With HSE06@PBE, we obtain for SrHfS3 [P4mm] a calculated lowest direct bandgap of 2.216 eV.
With PBE+D4, we obtain for AlCaLiAs₂ [No. 47] a density of states within about 0.2 eV of the Fermi energy of 0.450 states/eV per atom.